Q: What does DFT-r2SCAN give for a (001)-oriented surface of orthorhombic Nb2SiB2 [Pmmn] (remark: on (001), next to Si)?
A: The energy of dissociatively adsorbed H2O with adjacent fragments, using the r²SCAN functional is -1.38 eV.

Q: What does DFT-r2SCAN give for a (10-110)-oriented surface of rhombohedral ordered Hf0.8Ti0.2N [R-3m] (remark: on (1 0 −1 10), O next to Hf, H to N)?
A: The energy of dissociatively adsorbed H2O with adjacent fragments, using the r²SCAN functional is -1.18 eV.

Task: estimate the DFT-r2SCAN result for a (001)-oriented surface of triclinic PbZn4SnO4 [P1] (remark: on the ZnO side of (001), O next to Zn, H to O).
Answer: energy of dissociatively adsorbed H2O with adjacent fragments, using the r²SCAN functional -0.51 eV

Task: estimate the DFT-r2SCAN result for a (010)-oriented surface of orthorhombic Ta2Nb4AuBi [Cmcm] (remark: on (010), O next to Au, H to Au and Nb).
Answer: energy of dissociatively adsorbed H2O with adjacent fragments, using the r²SCAN functional 1.24 eV

Q: What does DFT-r2SCAN give for a (001)-oriented surface of monoclinic Hf9Ti3Os8Pd8 [C2/m] (remark: on (001), next to Hf and Pd)?
A: The energy of dissociatively adsorbed H2O with adjacent fragments, using the r²SCAN functional is -0.79 eV.

Task: estimate the DFT-r2SCAN result for a (013)-oriented surface of monoclinic LiCu5Pt6O12 [P2/m] (remark: on (013), O next to Pt, H to O).
Answer: energy of dissociatively adsorbed H2O with adjacent fragments, using the r²SCAN functional -1.36 eV

Task: estimate the DFT-r2SCAN result for a (001)-oriented surface of tetragonal HfNb4C5 [I4/mmm] (remark: on (001), O next to Nb, H to C).
Answer: energy of dissociatively adsorbed H2O with adjacent fragments, using the r²SCAN functional -0.47 eV

Task: estimate the DFT-r2SCAN result for a (110)-oriented surface of orthorhombic Cr3O5 [Cmcm] (remark: on (110), O next to Cr, H to O).
Answer: energy of dissociatively adsorbed H2O with adjacent fragments, using the r²SCAN functional -0.97 eV